Simulation summary

r2SCAN+rVV10 predicts that Se4SiZr (space group Cmc2_1, No. 36) has a magnetization M of 0.0 μB per atom.

r2SCAN+rVV10 predicts that Br2Cd (space group P-3m1, No. 164) has a density of 5.25 g/cm3, an energy relative to competing phases of -110 meV/atom and an atomization energy per atom of 2.48 eV per atom. In experiments on Br2Cd (R-3m), the density is 5.2 g/cm³ (298 K) and the cohesive energy is 2.25 eV per atom (heats of formation).

r2SCAN+rVV10 predicts that chalcopyrite CdP2Sn has a density of 4.83 g/cm3, an energy relative to competing phases of -31 meV/atom and an atomization energy per atom of 3.13 eV per atom. In the lab, it shows a density of 4.85 g/cm³ (chalcopyrite, 298 K, X-ray).

r²SCAN gives InGa3Se6 (space group P1) a mean atomic volume of 26 Å3/atom.

r²SCAN gives BaSiN2 (space group Cccm) (remark: without LO-TO splitting) an ω_max(Γ) of 1114 cm-1.

G0W0@r2SCAN predicts that TlOCl (space group Pmmn) (start: r²SCAN) has a smallest direct energy gap from single-shot GW with r²SCAN orbitals and eigenvalues of 1.92 eV and a difference between the direct and fundamental band gaps (G0W0 from r2SCAN) of 0.31 eV.

r2SCAN+rVV10 predicts that Ta3Ti2 (space group R-3m, No. 166) has a magnetization M of 0.0 μB per atom.

r²SCAN predicts that LiPd (space group R-3m) has a minimum over directions of the r2SCAN phonon-limited resistivity ρ at 300 K of 2.30 μΩ·cm, a resistivity anisotropy ρ_max/ρ_min (r2SCAN) of 4.45, a phonon contribution to the electrical resistivity at 77 K (Ziman formula) of 0.49 μΩ·cm, a temperature coefficient of the phonon-limited resistivity at 300 K in r2SCAN of 0.37 % per K, a Drude relaxation time at 300 K (r2SCAN) of 40.7 fs and a r2SCAN plasma frequency of 6.22 eV.

r²SCAN gives HNSi2Sr6 (space group I4/m, No. 87) a magnetization M of 0.0 μB per atom.

r2SCAN, from the Fermi surface gives AlMg2Pt3 (space group P4/mmm, No. 123) an average Drude plasma frequency of 5.97 eV.

r²SCAN predicts that CoIrBeSi (space group F-43m) has a maximum local moment m_max of 0.83 μ_B, a μ0M of 0.00 T, a magnitude of the spin polarization at the Fermi level of 0.0 % and an E(lowest non-FM order) − E(FM) of -52.8 meV per magnetic atom.

r2SCAN+rVV10, from the optical spectrum predicts that Bi2Pt (space group Fm-3m, No. 225) has a plasma frequency of the Drude term of 5.90 eV.